harmonic transition-state theory on rev-vdW-DF2 gives the reaction cyclo[CH(SiH3)CHCHCHCH]* → cyclo[CH(SiH2)CHCHCHCH]* + H* on Si-terminated Mo5Si3(110) (remark: this method missed its lab check on barriers; it probably has a faster way to split; no saddle was found on the path) a decadic logarithm of the forward rate coefficient in s⁻¹ at 200 °C of 11.6, a decadic logarithm of the forward rate coefficient in s⁻¹ at 300 °C of 11.9, a decadic logarithm of the forward rate coefficient in s⁻¹ at 400 °C of 12.2, a log10 of the site-normalized backward rate constant in s⁻¹ at unit coverages, 300 °C of 4.4 and a log10 of the reactive uptake coefficient per gas-surface collision at T = 300 °C of 0.0.